Computed values

Compound & Symmetry & Case & Theory & Remark & Calculated gap between filled and empty levels [eV] & Net spin moment of the cell [μB] & Largest spin moment on one atom [μB] \\
\hline
hexagonal YHBrI & P-6m2 & neutral missing Br atom, 32-atom supercell & r²SCAN50 & - & 3.219 & 1 & 0.130 \\
cubic CaMgGa2 & Fm-3m & Mn incorporated on the Mg sublattice, 1 out of 8 & PBE0 & doubtful: the moment doesn't fit the electron count, so bands are partly filled on this k-mesh & 0.000 & 3.751 & 4.313 \\